orthorhombic Ge2BiGa3S8 (space group C222, no. 21) by PBE => electronic density of states near the Fermi level (within about 0.4 eV) 0.173 states/eV per atom
zinc-blende GaAs (space group F-43m, no. 216), +4.5% shear, axes [110] and [001] by PBE => lowest zone-centre optic mode frequency (negative when imaginary) 244.8 cm^-1